DFT results

Q: What does PBE+D3(BJ) give for PtPI in P3m1 (remark: doubtful)?
A: The lattice constant c is 5.247 Å.

Q: What does r²SCAN+rVV10 give for N_{Se} (site 1 of 2) in Mo₂S₂SeTe in P3m1 (1 out of 6) (remark: doubtful)?
A: The lattice constant c is 26.05 Å.